Calculated properties

amorphous InGaZnO4 of low density (4.75 g/cm³), O atom (bonded to 2 Ga and 1 Zn at 1.82 to 1.95 Å), defect-free, quenched sample 2
functional: HSE06 on r²SCAN geometries
remark: such values missed their lab check; a learned potential made the glass
¹⁷O quadrupole coupling constant (C_Q): 5.49 MHz

amorphous In-Zn mixed oxide with a molar In-to-Zn ratio of 1:3, O atom (neighbours In at 2.05 Å (which has 4 O), Zn at 2.12 Å (4 O), Zn at 2.14 Å (5 O), Zn at 2.19 Å (5 O); 2.74 Å from the defect) at an O vacancy (charge 0; the missing O was bonded to 1 In and 3 Zn; nearest metals In at 1.7 Å, Zn at 1.8 Å, Zn at 1.9 Å, Zn at 2.3 Å and Zn at 3.4 Å)
functional: LAK on r²SCAN geometries
remark: such values missed their lab check; a learned potential made the glass; the sign means little, as η is near 1
¹⁷O quadrupole coupling constant (C_Q): -2.96 MHz
asymmetry parameter η of the electric field gradient tensor: 0.97

amorphous In-Ga-Zn-O (In:Ga:Zn = 1:1:2), O atom (bonded to 2 In and 2 Zn; 3.97 Å from the defect) at an O vacancy (charge 0; the missing O was bonded to 2 Ga and 1 Zn; nearest metals Ga at 1.4 Å, Ga at 1.4 Å, Zn at 2.1 Å, In at 3.1 Å and Zn at 3.2 Å)
functional: DFT-r2SCAN
remark: such values missed their lab check; a learned potential made the glass
¹⁷O quadrupole coupling constant (C_Q): -1.91 MHz
asymmetry parameter η of the electric field gradient tensor: 0.78

amorphous In-Ga-Zn-O (In:Ga:Zn = 2:1:1), O atom (bonded to 2 In and 2 Zn; 3.52 Å from the defect) at an O vacancy (charge +2; the missing O was bonded to 1 In, 1 Ga and 2 Zn; nearest metals Zn at 1.9 Å, In at 2.4 Å, Zn at 2.8 Å, Ga at 2.8 Å and Ga at 3.6 Å)
functional: DFT-r2SCAN
remark: such values missed their lab check; a learned potential made the glass; includes a lasting rearrangement of the glass
¹⁷O quadrupole coupling constant (C_Q): 1.71 MHz
asymmetry parameter η of the electric field gradient tensor: 0.30

amorphous In-Ga mixed oxide with a molar In-to-Ga ratio of 1:2, O atom (bonded to 3 Ga; 2.40 Å from the defect) at an O vacancy holding two H (charge +2; as one H on metal and a hydroxyl; the missing O was bonded to 4 Ga; nearest metals Ga at 1.8 Å, Ga at 2.0 Å, Ga at 2.2 Å, Ga at 2.2 Å and Ga at 3.3 Å)
functional: DFT-r2SCAN
remark: such values missed their lab check; a learned potential made the glass
¹⁷O quadrupole coupling constant (C_Q): 4.99 MHz
asymmetry parameter η of the electric field gradient tensor: 0.51

amorphous In-Ga-Zn-O (In:Ga:Zn = 4:2:3), O atom (bonded to 1 In and 1 Ga at 1.79 to 2.01 Å), defect-free, melt-quenched sample 4
functional: DFT-r2SCAN
remark: such values missed their lab check; a learned potential made the glass; the sign means little, as η is near 1
¹⁷O quadrupole coupling constant (C_Q): -5.12 MHz
asymmetry parameter η of the electric field gradient tensor: 0.97

amorphous In-Ga-Zn-O (In:Ga:Zn = 1:3:2), O atom (bonded to 1 Ga and 2 Zn; 3.24 Å from the defect) at interstitial H (charge -1; as a hydroxyl; nearest metals Ga at 2.4 Å, In at 2.7 Å, In at 2.8 Å, Ga at 3.1 Å and Zn at 3.4 Å)
functional: DFT-r2SCAN
remark: such values missed their lab check; a learned potential made the glass; metals trap two of the electrons, and in HSE06 such forms are almost never as stable as charge +1
¹⁷O quadrupole coupling constant (C_Q): 4.81 MHz
asymmetry parameter η of the electric field gradient tensor: 0.64

amorphous In-Ga mixed oxide with a molar In-to-Ga ratio of 1:5, O atom (bonded to 1 In and 2 Ga; 2.95 Å from the defect) at an O vacancy (charge +2; the missing O was bonded to 3 Ga; nearest metals Ga at 2.0 Å, Ga at 2.2 Å, Ga at 2.3 Å, Ga at 3.2 Å and Ga at 3.9 Å)
functional: HSE06 on r²SCAN geometries
remark: such values missed their lab check; a learned potential made the glass
¹⁷O quadrupole coupling constant (C_Q): 5.38 MHz